DFT results

PaPtGe in Pnma; DFT (r2SCAN); total magnetic moment per atom 0.0 μ_B/atom
tolbachite (CuCl2) in C2/m, bands: r2scan; constrained RPA (on r2SCAN's bands without spin); constrained-RPA on-site interaction U for the frontier d manifold 3.2 eV; cRPA U/W ratio of the frontier d bands 3.62; ratio of the intersite electron-transfer energy cost to the hopping-induced orbital broadening 3.95
K2LiAl3F12 in R-3m; DFT (r2SCAN); computed energy band gap 7.6 eV
VBr2Cl in Fddd; r2SCAN+U; total magnetic moment per atom 0.0 μ_B/atom
thallium indium diselenide in Cm; rev-vdW-DF2; enthalpy of formation -0.5 eV per atom
CrTaO4 in Cmmm; hybrid DFT (HSE06); decrease in HSE06 Eg on switching to the FM configuration 0.44 eV; HSE06 band gap in the ferromagnetic state 2.24 eV
SrGaGeH in P3m1; hybrid DFT (HSE06); volume per atom 19 Å³ per atom
Zr6CuBi2 in P-62m; DFT (r2SCAN); volume per atom 22 Å³ per atom